Calculated properties

Eu<sub>2</sub>MgWO<sub>6</sub> in I4/m by r²SCAN → effective density of valence states at 300 K 3.2e+21 per cm³, distance to the next valence band of its spin 0.00 eV
CsYMnCl6 in P312 by r2SCAN+U+rVV10 → effective density of valence states at 300 K 7.5e+20 per cm³, distance to the next valence band of its spin 0.00 eV, distance to the valence top of the other spin 1.06 eV
AgVBr<sub>4</sub> in C2/c by r2SCAN+U+rVV10 → effective density of valence states at 300 K 8.1e+19 per cm³, distance to the next valence band of its spin 0.00 eV, distance to the valence top of the other spin 0.06 eV
RbCaCoCl<sub>5</sub> in C2/c by r2SCAN+U+rVV10 → effective density of valence states at 300 K 7.6e+20 per cm³, distance to the next valence band of its spin 0.00 eV, distance to the valence top of the other spin 0.18 eV
NaNpSn<sub>2</sub>Cl<sub>8</sub> in P-1 by r2SCAN+rVV10 → effective density of valence states at 300 K 4.4e+20 per cm³, distance to the next valence band of its spin 0.08 eV, distance to the valence top of the other spin 1.32 eV
Na4ReO5 in P-1 by r²SCAN → effective density of valence states at 300 K 8.7e+20 per cm³, distance to the next valence band of its spin 0.17 eV, distance to the valence top of the other spin 2.56 eV
CdCr2(P2O7)2 in P-1 by r2SCAN+U → effective density of valence states at 300 K 1.2e+20 per cm³, distance to the next valence band of its spin 0.13 eV, distance to the valence top of the other spin 1.07 eV
Yb<sub>2</sub>Cu<sub>3</sub>(TeO<sub>3</sub>)<sub>4</sub>Cl<sub>4</sub> in P-1 by r2SCAN+rVV10 → effective density of valence states at 300 K 4e+20 per cm³, distance to the next valence band of its spin 0.03 eV
Tl2PbNpF8 in I-4m2 by r²SCAN → effective density of valence states at 300 K 1.3e+20 per cm³, distance to the next valence band of its spin 0.05 eV, distance to the valence top of the other spin 0.80 eV
Zn<sub>2</sub>MnSiO<sub>6</sub> in P2<sub>1</sub> by r2SCAN+U → effective density of valence states at 300 K 4.8e+20 per cm³, distance to the next valence band of its spin 0.00 eV, distance to the valence top of the other spin 0.36 eV
cerium manganese tin oxide (CeMn2SnO6) in R3 by r2SCAN+U → effective density of valence states at 300 K 6.3e+20 per cm³, distance to the next valence band of its spin 0.00 eV, distance to the valence top of the other spin 0.26 eV
SrTcF<sub>6</sub> in R-3 by r²SCAN → effective density of valence states at 300 K 2.6e+21 per cm³, distance to the next valence band of its spin 0.00 eV, distance to the valence top of the other spin 2.46 eV
BaVF<sub>6</sub> in P-1 by r2SCAN+U → effective density of valence states at 300 K 1.4e+21 per cm³, distance to the next valence band of its spin 2.37 eV, distance to the valence top of the other spin 2.44 eV
MnZr<sub>2</sub>TaO<sub>8</sub> in C2/m by r2SCAN+U → effective density of valence states at 300 K 1.4e+20 per cm³, distance to the next valence band of its spin 0.60 eV, distance to the valence top of the other spin 0.40 eV
RbCoFeF<sub>6</sub> in P-1 by r2SCAN+U → effective density of valence states at 300 K 7e+20 per cm³, distance to the next valence band of its spin 0.11 eV, distance to the valence top of the other spin 0.02 eV
Mn(SO4)2 in R3 by r2SCAN+U → effective density of valence states at 300 K 7.7e+20 per cm³, distance to the next valence band of its spin 0.00 eV, distance to the valence top of the other spin 0.13 eV
RbMnVI<sub>6</sub> in C2 by r2SCAN+U+rVV10 → effective density of valence states at 300 K 8.3e+19 per cm³, distance to the next valence band of its spin 0.03 eV, distance to the valence top of the other spin 0.41 eV
MnP<sub>4</sub>O<sub>12</sub> in P2<sub>1</sub>/c by r2SCAN+U → effective density of valence states at 300 K 2.1e+21 per cm³, distance to the next valence band of its spin 0.00 eV, distance to the valence top of the other spin 0.01 eV
Gd2Cu(SeO3)4 in P21/c by r²SCAN → effective density of valence states at 300 K 1.6e+20 per cm³, distance to the next valence band of its spin 0.06 eV, distance to the valence top of the other spin 0.52 eV
LaMnFeO<sub>5</sub> in Pbam by r2SCAN+U → effective density of valence states at 300 K 2.5e+19 per cm³, distance to the next valence band of its spin 0.09 eV, distance to the valence top of the other spin 0.66 eV
Cs<sub>2</sub>Rb<sub>3</sub>UO<sub>6</sub> in C2/m by r²SCAN → effective density of valence states at 300 K 2.9e+20 per cm³, distance to the next valence band of its spin 0.00 eV, distance to the valence top of the other spin 0.13 eV
Ba2CrSe4 in Pnma by r2SCAN+rVV10 → effective density of valence states at 300 K 2.2e+19 per cm³, distance to the next valence band of its spin 0.00 eV, distance to the valence top of the other spin 0.67 eV
KBaAmWO<sub>6</sub> in F-43m by r²SCAN → effective density of valence states at 300 K 1.3e+20 per cm³, distance to the next valence band of its spin 0.00 eV, distance to the valence top of the other spin 2.19 eV
Fr2MoBr6 in Fm-3m by r2SCAN+U+rVV10 → effective density of valence states at 300 K 2e+20 per cm³, distance to the next valence band of its spin 0.09 eV, distance to the valence top of the other spin 0.13 eV
Ra2Cu2PuS5 in C2/m by r2SCAN+rVV10 → effective density of valence states at 300 K 4e+19 per cm³, distance to the next valence band of its spin 0.00 eV, distance to the valence top of the other spin 0.09 eV
C<sub>14</sub>H<sub>24</sub>CuN<sub>2</sub>O<sub>10</sub>S<sub>4</sub> in P-1 by r2SCAN+rVV10 → effective density of valence states at 300 K 3.9e+20 per cm³, distance to the next valence band of its spin 0.64 eV, distance to the valence top of the other spin 0.27 eV
Ba<sub>3</sub>PuSe<sub>7</sub> in Imm2 by r2SCAN+rVV10 → effective density of valence states at 300 K 2.1e+19 per cm³, distance to the next valence band of its spin 0.10 eV, distance to the valence top of the other spin 0.18 eV
Bi2MnCrO6 in P1 by r2SCAN+U → effective density of valence states at 300 K 1.9e+20 per cm³, distance to the next valence band of its spin 0.21 eV, distance to the valence top of the other spin 1.00 eV
Br$_{6}$GdNa$_{3}$ in No. 14 by r2SCAN+rVV10 → effective density of valence states at 300 K 4.7e+19 per cm³, distance to the next valence band of its spin 0.05 eV, distance to the valence top of the other spin 0.11 eV
Mn<sub>5</sub>Fe<sub>4</sub>O<sub>12</sub> in P-1 by r2SCAN+U → effective density of valence states at 300 K 2.5e+20 per cm³, distance to the next valence band of its spin 0.01 eV, distance to the valence top of the other spin 0.85 eV
Pb<sub>2</sub>NpS<sub>4</sub> in Pbam by r2SCAN+rVV10 → effective density of valence states at 300 K 9.9e+18 per cm³, distance to the next valence band of its spin 0.23 eV, distance to the valence top of the other spin 0.36 eV
EuHAt in P4/nmm by r2SCAN+rVV10 → effective density of valence states at 300 K 3e+21 per cm³, distance to the next valence band of its spin 0.00 eV, distance to the valence top of the other spin 2.04 eV